- rhombohedral CaAg₄Bi₂ [R3̄m]: PBE softest optical mode frequency at q = 0 (negative if unstable) 34.43 cm-1
- monoclinic ordered Mg₀.₆Zn₀.₄O [C2/m]: SevenNet-0 (machine-learned potential) softest optical mode frequency at q = 0 (negative if unstable) 132.3 cm-1
- tetragonal Sr₂ZrSnO₆ [I4/m]: PBE (remark: doubtful) softest optical mode frequency at q = 0 (negative if unstable) -82.87 cm-1
- tetragonal Ga₂AlAs₂Sb [I4̄m2]: PET-OMat-S+D3(BJ) (machine-learned potential) softest optical mode frequency at q = 0 (negative if unstable) 56.62 cm-1
- monoclinic In₃GaSe₃S [Cm]: PET-OMat-S+D3(BJ) (machine-learned potential) softest optical mode frequency at q = 0 (negative if unstable) 43.32 cm-1
- rhombohedral Hf₂CO [R3̄m]: PBE softest optical mode frequency at q = 0 (negative if unstable) 133.4 cm-1
- InAl2As2Sb [Imm2]: PBEsol softest optical mode frequency at q = 0 (negative if unstable) 48.14 cm-1
- hexagonal Nb₃VC₂N₂ [P6̄m2]: PET-MAD-S 1.6 (machine-learned potential) softest optical mode frequency at q = 0 (negative if unstable) 120.0 cm-1
- trigonal TaNbN [P3m1]: PBEsol softest optical mode frequency at q = 0 (negative if unstable) 137.1 cm-1
- orthorhombic Sr₄PdPb [Pmn2₁]: PET-OMAD-S (machine-learned potential) softest optical mode frequency at q = 0 (negative if unstable) 39.14 cm-1
- In2SeS [R3m]: PBE+D3(BJ) softest optical mode frequency at q = 0 (negative if unstable) 41.99 cm-1
- monoclinic Hf₂ZrS₆ [C2/m]: PET-OMat-S+D3(BJ) (machine-learned potential) softest optical mode frequency at q = 0 (negative if unstable) 55.57 cm-1
- trigonal TaNbC [P3m1]: PET-MAD-S 1.6 (machine-learned potential) softest optical mode frequency at q = 0 (negative if unstable) 127.3 cm-1
- orthorhombic Pd₅PtGe₃ [Amm2]: MACE-MPA-0 (machine-learned potential) softest optical mode frequency at q = 0 (negative if unstable) 53.35 cm-1
- orthorhombic ordered W₀.₅Mo₀.₅Si₂ [Cmme]: PET-OMAD-S (machine-learned potential) softest optical mode frequency at q = 0 (negative if unstable) 131.2 cm-1
- trigonal NbVC [P3m1]: LDA softest optical mode frequency at q = 0 (negative if unstable) 185.6 cm-1
- BaNi2PAs [I4mm]: PET-OMat-S (machine-learned potential) softest optical mode frequency at q = 0 (negative if unstable) 48.24 cm-1
- rhombohedral SnBiSbTe₄ [R3m]: LDA softest optical mode frequency at q = 0 (negative if unstable) 35.49 cm-1
- tetragonal ordered Ta₀.₅Nb₀.₅C [P4/mmm]: PBEsol softest optical mode frequency at q = 0 (negative if unstable) 183.7 cm-1
- trigonal CoCuSn₂ [P3̄m1]: PBEsol softest optical mode frequency at q = 0 (negative if unstable) 136.9 cm-1
- WRuO4 [Cmmm]: PBE softest optical mode frequency at q = 0 (negative if unstable) 131.3 cm-1
- rhombohedral CoNiGe₂Si₂ [R3̄m]: PET-OMat-S (machine-learned potential) softest optical mode frequency at q = 0 (negative if unstable) 85.92 cm-1
- orthorhombic Fe₂CoNi [Cmcm]: PET-OMat-S (machine-learned potential) softest optical mode frequency at q = 0 (negative if unstable) 94.76 cm-1
- Ga3Sc2AlN6 [P31m]: PBEsol softest optical mode frequency at q = 0 (negative if unstable) 155.5 cm-1
- monoclinic ZrSeS₂ [Pm]: PET-OMAD-S+D3(BJ) (machine-learned potential) softest optical mode frequency at q = 0 (negative if unstable) 63.87 cm-1
- rhombohedral In₃Al₂PAs₄ [R3m]: PBE softest optical mode frequency at q = 0 (negative if unstable) 33.46 cm-1
- orthorhombic ordered Sn₀.₅Si₀.₅O₂ [C222₁]: PBEsol softest optical mode frequency at q = 0 (negative if unstable) 60.80 cm-1
- rhombohedral Hf₃NbC₄ [R3̄m]: PET-OMat-S (machine-learned potential) softest optical mode frequency at q = 0 (negative if unstable) 99.19 cm-1
- orthorhombic InGa₂Sb₃ [Imm2]: PBEsol softest optical mode frequency at q = 0 (negative if unstable) 42.77 cm-1
- trigonal GaAlPSb [P3m1]: PBEsol softest optical mode frequency at q = 0 (negative if unstable) 51.17 cm-1
- orthorhombic MoCoSi [Pnma]: MACE-MPA-0 (machine-learned potential) softest optical mode frequency at q = 0 (negative if unstable) 115.0 cm-1
- rhombohedral GaBP₂ [R3m]: PET-OMat-S (machine-learned potential) softest optical mode frequency at q = 0 (negative if unstable) 125.2 cm-1